Simulation summary

formula, case, theory, remark, result
the reaction CCHCO* → CHC* + CO* on Ru(0001), -, RPBE//rev-vdW-DF2, not checked against measurements, "reaction energy E_rxn, non-interacting separate adsorbates -0.80 eV"
OCH(O)NCHO(a) → NCHO(a) + HCOO(a) on the copper (111) surface, -, rev-vdW-DF2, not checked against measurements, "reaction energy E_rxn, non-interacting separate adsorbates -0.48 eV"
"loss of one O atom from adsorbed CH₃C(O)O to the Rh(111) surface, leaving CH₃CO* and O*", -, optB88-vdW//rev-vdW-DF2, not checked against measurements, "reaction energy E_rxn, non-interacting separate adsorbates 0.25 eV"
dissociation of adsorbed HCN into adsorbed CN and an adsorbed H atom on Si-terminated MnP-type RhSi(011) (axes b < a < c), -, rev-vdW-DF2, not checked against measurements, "reaction energy E_rxn, non-interacting separate adsorbates 0.06 eV"
CH₃C(O)₂CC(CH₂)O(a) → CH₃C(O)O(a) + CH₂C(C)O(a) on the molybdenum (111) surface, -, RPBE//rev-vdW-DF2, not checked against measurements, "reaction energy E_rxn, non-interacting separate adsorbates -0.98 eV"
the reaction chain-C6* → 2 CCC* on Si-terminated NbSi2(10-12), chain-C6: a chain of bare carbon atoms, r2SCAN+rVV10//rev-vdW-DF2, not checked against measurements; the surface itself rearranges, "reaction energy E_rxn, non-interacting separate adsorbates -0.61 eV"
"Si(100)-(2×1), with one F on each dimer atom", "etch step (*Ge)(*Si)(*SiF)SiF + F2(g) → (*Ge)(*SiF)SiF2 + *SiF (F2 breaking the Si-Si back bond; Ge in place of one of the site's Si neighbours), 1.18 nm² cell", RPBE//r2SCAN+rVV10, not checked against measurements, ΔE_rxn from isolated reactants to product -6.17 eV
"loss of one Cl atom from adsorbed AlHCl₂ to the Ni(111) surface, leaving AlHCl* and Cl*", -, rev-vdW-DF2, this method puts whole depositions too far uphill, "reaction energy E_rxn, non-interacting separate adsorbates -0.20 eV"
the reaction Ti(N(CH3)2)2(NH2)* → Ti(HN(CH3)2)(N(CH3)2)(NH)* on N/Ti-terminated TiN(100), -, r2SCAN+rVV10//rev-vdW-DF2, this method puts whole depositions too far uphill, "reaction energy E_rxn, non-interacting separate adsorbates 0.87 eV"
"hydroxylated (1̄11) surface of monoclinic ZrO₂, with 4.5 bridging OH groups per nm²", "reaction [C4H10O3P]H* + HfCl4 → [C4H10O3P]HfCl3* + HCl at a full inhibitor layer of butylphosphonic acid (bound by BuPO3H2 + OH* → PC4H10O3* + H2O; 4.5 per nm²), surface cell area 1.33 nm²", r2SCAN+rVV10, not checked against measurements; a chelated product may be lower; the reference layer relaxed to a lower form, "ΔE, separated reactants → separated products 0.43 eV"
amorphous SiO₂ with 4.1 OH per 100 Å² of surface, "reaction O-H* + HfCl4 → O-HfCl3* + HCl at a full inhibitor layer of butanoic acid (bound by nPrCOOH + OH* → C4H7O2* + H2O; 3.4 per nm²), less one molecule per cell,, surface cell area 1.45 nm²", ωB97M-V//r2SCAN+rVV10, not checked against measurements; one patch of a glass that a learned potential made; the slab has a lower form, reaction energy from the separated reactants to the adsorbed products -1.24 eV
amorphous WO₃ with 4.1 × 10¹⁴ OH/cm² (model of W native oxide), "reaction Hf(NEtMe)4 → Hf(NEtMe)3* + NEtMe* (Hf(NEtMe)4 = tetrakis(ethylmethylamido)hafnium), surface cell area 1.46 nm²", optB88-vdW//r2SCAN+rVV10, not checked against measurements; one patch of a glass that a learned potential made, "ΔE, separated reactants → adsorbed products, annealed surface -2.52 eV"